Q: What does DD-PBE0 on HSE06 geometries give for the (C_N–Mg_Al) defect complex in w-AlN (charge +1, spin 1/2, about C1 symmetry, nucleus: Al with 3 N at 1.85 to 1.90 Å and 1 C at 2.25 Å, 2.25 Å from the atom with the most spin) (remark: this charge is never the stable one)?
A: The quadrupole coupling eQVzz/h of ²⁷Al is 14.5 MHz and the net spin on the atom (in its Voronoi cell) is 0.040 electrons.